First-principles data

MgZnSi (F-43m)
functional: HSE
remark: doubtful
formation energy referenced to the Fm-3m phases of Mg2Si and Zn2Si: -10.37 meV per atom